Simulation summary

a-Al2O3 with a surface OH coverage of 7.2 per nm², reaction [C5H7O2]* + Mo(cht)(CO)3 → [C5H7O2]Mo(cht)(CO)2* + CO (Mo(cht)(CO)3 = tricarbonyl(cycloheptatriene)molybdenum) at a full inhibitor layer of acetylacetone (enol) (bound by Hacac + OH* → C5H7O2* + H2O; 3.6 per nm²), 1.11 nm² periodic slab model by ωB97M-V//r²SCAN+rVV10 (remark: not checked against measurements; one patch of a glass that a learned potential made; the slab has a lower form) => reaction energy (from the separated reactants to the adsorbed products) 0.56 eV
AlN(0001) with 75% of the top-layer Al atoms terminated by NH2 and 25% by NH3, etch step *Al + *NH2 + HCl(g) → *Al-Cl + NH3(g) (HCl turning NH2 into NH3), lateral cell size: 1.00 nm² by rev-vdW-DF2//r²SCAN+rVV10 (remark: not checked against measurements; other bonds change too; the polar slab has an unscreened field) => reaction energy (from the separated reactants to the separated products) 0.95 eV
amorphous WO3 with 4.1 OH per nm² (a model of tungsten's native oxide), reaction O-H* + MoO2Br2 → O-MoOBr2(OH)*, 1.46 nm² cell by HSE06-D3(BJ)//r²SCAN+rVV10 (remark: not checked against measurements; includes a surface proton's move; one patch of a glass that a learned potential made) => reaction energy (from the separated reactants to the adsorbed products, with the surface annealed) -0.75 eV
decomposition of surface-bound CH2OH to surface-bound HCHO and hydrogen adatom on Rh(211) by optB88-vdW//rev-vdW-DF2 (remark: not checked against measurements) => reaction energy (each species adsorbed separately) -0.22 eV
otherwise unpassivated Si(001)-(2×1), reaction Br* + H* → HBr(g) (recombinative desorption) at neighbouring atoms of two dimers in one row (Si-Br and Si-H), 2.36 nm² simulation cell by rev-vdW-DF2//r²SCAN+rVV10 (remark: not checked against measurements; the reference surface relaxed to a lower form) => reaction energy (to the separated products) 2.41 eV
a-Ta2O5 with a surface OH coverage of 4.7 per nm², reaction C5H13O2Si* + H* → C3H8 + C2H6O2Si* at a full inhibitor layer of trimethoxy(propyl)silane (bound by Si(nPr)(OMe)3 + H* → SiC5H13O2* + CH4O; 1.6 per nm²), 1.27 nm² periodic slab model by optB88-vdW//r²SCAN+rVV10 (remark: r2SCAN+rVV10 missed its lab check on layers' densities and losses; one patch of a glass that a learned potential made; the gaseous product is hardly bound there; the slab has a lower form) => reaction energy (to the adsorbed products) 1.22 eV
decomposition of surface-bound CoCl2 to surface-bound CoCl and chlorine adatom on Co(0001) by RPBE//rev-vdW-DF2 (remark: this method puts whole depositions too far uphill) => reaction energy (each species adsorbed separately) -0.19 eV
the reaction (CH3)3CNH2* → CH3C(CH3)CH3* + NH2* on N-terminated ε-TaN(10-11) by optB88-vdW//rev-vdW-DF2 (remark: not checked against measurements) => reaction energy (each species adsorbed separately) -1.01 eV
α-cristobalite SiO2(101) with 4.9 single silanols per nm², reaction O-Hf(C5H5)(NMe2)2* + H2 → O-HfH(C5H5)(NMe2)* + HNMe2 (co-reactant's ligand exchange; following O-H* + HfCp(NMe2)3 → O-Hf(C5H5)(NMe2)2* + HNMe2; the grafted Hf is bonded to one O of the surface), 1.63 nm² cell by HSE06-D3(BJ)//r²SCAN+rVV10 (remark: not checked against measurements; other bonds change too) => reaction energy (from the separated reactants to the separated products) 0.90 eV, reaction energy (from the separated reactants to the adsorbed products, before desorption) -0.02 eV, desorption energy of the gaseous product 0.92 eV
clean Ru(0001), reaction Hf(MeCp)2Me(OMe) → C14H19HfO* + H* (by C-H scission; Hf(MeCp)2Me(OMe) = methoxo(methyl)bis(methylcyclopentadienyl)hafnium) at a full inhibitor layer of acetic acid (bound by AcOH → C2H3O2* + ½ H2; 7.6 per nm²), less one molecule per cell,, 1.57 nm² periodic slab model by rev-vdW-DF2//r²SCAN+rVV10 (remark: not checked against measurements; a product has no bond to the surface, and might desorb) => reaction energy (from the separated reactants to the adsorbed products) 0.68 eV
H/Si(001)-(2×1), reaction SiHSiH3(g) + H* → SiH2(SiH3)* (insertion in a surface bond) at a surface Ge atom next to Si, 2.36 nm² simulation cell by HSE06-D3(BJ)//r²SCAN+rVV10 (remark: not checked against measurements; a structure isn't fully relaxed) => reaction energy (from the separated reactants to the product) -3.26 eV
H-covered GaN(0001), reaction GaCH3(g) + H* → GaH(CH3)* (insertion in a surface bond) at a surface Ga atom, H on three top atoms in four, 1.05 nm² cell by rev-vdW-DF2//r²SCAN+rVV10 (remark: not checked against measurements; other bonds change too) => reaction energy (from the separated reactants to the product) -1.89 eV
bond-breaking step O3* → O2* + O* on oxygen-precovered iridium (111), 5.8 O nm⁻², periodic surface cell of 1.03 square nanometres by RPBE//rev-vdW-DF2 (remark: not checked against measurements; an adsorbed state may be short-lived; it may split as it lands) => reaction energy (each species adsorbed separately) -1.60 eV
Langmuir–Hinshelwood step N(CH3)2* + N2H4* → HN(CH3)2* + NH2NH* on Mo(110) by r²SCAN+rVV10//rev-vdW-DF2 (remark: not checked against measurements) => reaction energy (each species adsorbed separately) -0.52 eV
hfac loss from SiOC(CF3)(CHC(CF3)(O))* to give Si* and hfac* on Cu(111), hfac: hexafluoroacetylacetonate by optB88-vdW//rev-vdW-DF2 (remark: not checked against measurements) => reaction energy (each species adsorbed separately) 0.36 eV
monoclinic HfO2(-111) with hydroxyl coverages of 2.3 OH/nm² (terminal) and 2.3 OH/nm² (bridging), reaction O-H* + AlEt3 → O-AlEt2* + C2H6 (first ligand exchange), 1.31 nm² simulation cell by RPBE//r²SCAN+rVV10 (remark: not checked against measurements; other bonds change too) => reaction energy (from the separated reactants to the separated products) -1.61 eV, reaction energy (from the separated reactants to the adsorbed products, before desorption) -0.99 eV